Simulation summary

VTi₂Ge₆ [No. 21] by DFT-r2SCAN => formation enthalpy -0.30 eV/atom
(11-20)-oriented Cd₂MgSe₃ surface [No. 164], 7.9 Å film by N12-SX => IP 5.42 eV
Mg2YAs2, (11-20) film, about 11 Å thick (on the ordered crystal's own axes), with Al for the outermost Mg by DFT-r2SCAN => DOS within ~0.2 eV of E_F 0.221 states/eV per atom
AgSb₂Te₄ [No. 166], two-dimensional structure, 2 layers by TM => DOS within ~0.2 eV of E_F 0.457 states/eV per atom
SnBe₂GeP₄ [No. 82] by HSE12s => calculated bandgap 1.63 eV
(10-10)-oriented AgRh₂Sr₆ surface [No. 162], 12.7 Å film by DFT-HSE06 (remark: doubtful: it includes the strain energy of another functional's geometry) => surface energy 0.57 J/m^2
NbIr3 [Pm-3m], Zn substituting for Ir, 1 in 24 by DFT-r2SCAN => unit-cell edge length a 3.900 Å, mean distance between the dopant and its 12 nearest neighbours 2.772 Å, volume change per atom 0.010 %
CaN₆ [No. 70], As(N) (2-fold site), 1 in 36 by vdW-DF3-opt1 (remark: doubtful: it includes the strain energy of another functional's geometry) => substitutional energy 3.25 eV
(010)-oriented CuNiPdLa₂ surface [No. 11], 14.5 Å film by HSEsol => work function Φ 3.07 eV
La4Sn3 [I-43d], Sb substituting for Sn, 1 in 12 by DFT-HSE06 => DOS within ~0.4 eV of E_F 0.526 states/eV per atom
(10-10)-oriented AlCu₂Ca surface [No. 194], 7.3 Å film by DFT-HSE06 => DOS within ~0.2 eV of E_F 0.478 states/eV per atom
(10-10)-oriented NiRbBr₃ surface [No. 194], 6.3 Å film by HISS (remark: not the ground state) => calculated bandgap 4.18 eV